Calculated properties

We ran SevenNet-l3i5+D3(BJ) (machine-learned potential) on ordered PbZr0.5Ti0.5O3 (space group Imm2, No. 44) (shear strain of +0.75% between the [001] and [010] directions) and found that its energy difference ΔE with respect to the unstrained lattice is 0.055 meV/atom and its stress in shear is 0.204 GPa.
When ordered Sn0.5Ge0.25Si0.25O2 (space group Cmm2, No. 35) (uniaxial strain ε = -1.5% along [001]) is calculated with rigid-ion Morse (force field), the energy difference ΔE with respect to the unstrained lattice is 3.286 meV/atom and the σ (uniaxial, tension positive) is -6.856 GPa.
We ran PET-OMat-S (machine-learned potential) on GaB2As3 (space group Imm2, No. 44) ((001)-plane biaxial strain: +1%) and found that its energy difference ΔE with respect to the unstrained lattice is 2.017 meV/atom and its average in-plane stress (σ_xx + σ_yy)/2 (tensile > 0) is 1.869 GPa.
When TiNbO4 (space group I-4m2, No. 119) (uniaxial strain ε = +3% along [001]) is calculated with MACE-MPA-0 (machine-learned potential), the energy difference ΔE with respect to the unstrained lattice is 3.763 meV/atom and the σ (uniaxial, tension positive) is 3.133 GPa.
When cubic LaAlO3 (space group Pm-3m) (+0.8% uniaxial strain along [111]) is calculated with SCAN, the energy difference ΔE with respect to the unstrained lattice is 0.839 meV/atom and the σ (uniaxial, tension positive) is 3.120 GPa.
We ran PET-MAD-S 1.6 (machine-learned potential) on ZrTi2PdSi4 (space group Pm, No. 6) (uniaxial strain ε = -1.5% along [010]) and found that its energy difference ΔE with respect to the unstrained lattice is 1.703 meV/atom and its σ (uniaxial, tension positive) is -2.335 GPa.
When Al3As2PO12 (space group C2, No. 5) (uniaxial strain ε = -0.8% along [001]) is calculated with DFT-PBE, the energy difference ΔE with respect to the unstrained lattice is 0.276 meV/atom and the σ (uniaxial, tension positive) is -0.562 GPa.
We ran DFT-PBEsol on HfSnS2Se2 (space group Cm) (+2.4% biaxial strain in the (001) plane) and found that its energy difference ΔE with respect to the unstrained lattice is 6.314 meV/atom and its average in-plane stress (σ_xx + σ_yy)/2 (tensile > 0) is 1.761 GPa.